{"formula": "short-circuited MIM structure (insulator: wurtzite ZnO(0001), electrodes: RhAl(110))", "case": "8 cation planes thick, CsCl-type RhAl strained to fit the film, abrupt single-domain model", "xc": "LDA on r²SCAN+rVV10 geometries", "remark": "the same calculation in r2SCAN+rVV10 missed its lab check; the electrode is strained by up to 6.0%; carriers spilled into the film in r2SCAN+rVV10, so barriers and fields reflect a pinned band edge, not the interface; includes any change in the interface's bonding", "ferroelectric modulation of the electron barrier height (polarisation away from minus towards the electrode) [eV]": -1.00}
{"formula": "SiH3Cl(ads) → SiH2Cl(ads) + H(ads) on C54 TiSi2(111) (Si termination, CH3CH(CH3)O precoverage 4.4 nm⁻²)", "case": "1.36 nm² cell", "xc": "r²SCAN+rVV10//rev-vdW-DF2", "remark": "the same calculation in rev-vdW-DF2 missed its lab check on clean surfaces' barriers; the layer has a lower arrangement that the search missed; the surface itself rearranges; counts from the reactant's rearranged layer; the top may be too high, as its layer is in a higher form than the reactant's; the search may have missed a lower arrangement of the layer; any barrier to entering the layer is left out", "transition-state energy relative to the gas-phase reactant [eV]": 0.21}
{"formula": "non-crystalline In-Zn oxide of metal composition In:Zn = 1:2", "case": "O atom (bonded to 2 In and 2 Zn; 3.26 Å from the defect) at an O vacancy (charge 0; the missing O was bonded to 5 Zn; nearest metals Zn at 1.7 Å, Zn at 1.8 Å, Zn at 2.0 Å, Zn at 2.1 Å and Zn at 2.5 Å)", "xc": "r²SCAN", "remark": "such values missed their lab check; a learned potential made the glass; it may ionize in a larger cell", "¹⁷O quadrupolar coupling constant C_Q [MHz]": -2.20, "asymmetry ηQ of the quadrupole coupling tensor": 0.81}
{"formula": "non-crystalline Ga-Zn oxide of metal composition Ga:Zn = 5:1", "case": "Ga atom (bonded to 5 O; 3.70 Å from the defect) at an O vacancy holding two H (charge 0; as two H on metals; the missing O was bonded to 3 Ga; nearest metals Ga at 1.7 Å, Ga at 1.9 Å, Ga at 2.1 Å, Zn at 2.9 Å and Ga at 3.0 Å)", "xc": "LAK on r²SCAN geometries", "remark": "such values missed their lab check; a learned potential made the glass", "⁷¹Ga quadrupolar coupling constant C_Q [MHz]": -16.3}
{"formula": "C", "sg": "Fd-3m", "case": "Cd on C's site, net spin 3 μB at charge +1 and 2 μB at charge 0", "xc": "HSE", "remark": "such energies were too low in their lab check", "vertical emission energy for radiative electron capture at charge state +1 [eV]": 3.57, "vertical electron photoionization energy of the defect in charge state 0 [eV]": 3.83, "Eem^vert (h⁺ capture, initial q = 0) [eV]": 1.47, "vertical photoionization energy for hole emission from charge state +1 [eV]": 1.73}
{"formula": "monoclinic Ga2O3", "case": "selenium incorporated on the oxygen sublattice, on the O site with 4 Ga neighbours at a mean 2.01 Å, net spin 0 μB at charge +4 and 1 μB at charge +3, in a metastable form at charge +3", "xc": "DD-r²SCAN", "remark": "it has rearranged away from the named sites; one charge is never the lowest (negative U); an unsure charge correction; from an extrapolated curve; such barriers missed their lab check, and real ones can be far lower", "classical barrier for electron capture at charge state +4 (configuration-coordinate diagram) [eV]": 0.01, "Marcus activation energy for electron capture by the defect in charge state +4 [eV]": 0.01}
{"formula": "amorphous multicomponent oxide with In, Ga and Zn cations in a mole ratio of 1:3:2", "case": "O atom (neighbours Ga at 1.84 Å (which has 3 O), Zn at 1.94 Å (4 O), Ga at 2.17 Å (5 O), In at 2.28 Å (5 O); 2.93 Å from the defect) at interstitial H (charge -1; as H on metal; nearest metals Ga at 1.6 Å, Zn at 1.8 Å, Ga at 3.1 Å, In at 3.2 Å and Ga at 3.3 Å)", "xc": "LAK ΔSCF on r²SCAN geometries", "remark": "not checked against measurements; a learned potential made the glass; usually not the lowest form at this charge; without the cell's charged background, about 0.2 eV higher per unit of positive charge", "oxygen 1s core-level binding energy minus its mean value in the film without defects [eV]": -0.05}
{"formula": "PtSSe/ZrS2 heterobilayer (top/bottom) in AbC/BaC stacking, upper layer S-Pt-Se bottom to top", "case": "sites lettered from the bottom, anions in capitals, strained to a common lattice", "xc": "HSE06 on r²SCAN+rVV10 geometries", "remark": "not checked against measurements", "vacuum-aligned VBM (upper-side vacuum as zero, at 0.25 of the Γ-to-K path) [eV]": -5.991, "fraction of the VBM probability density in layer 1 from the bottom [%]": 18, "fraction of the VBM probability density in layer 2 from the bottom [%]": 82, "EC(M) − E_vac,top [eV]": -4.539, "layer-projected weight of the conduction band minimum (CBM) on layer 1 from the bottom [%]": 99, "layer-projected weight of the conduction band minimum (CBM) on layer 2 from the bottom [%]": 1}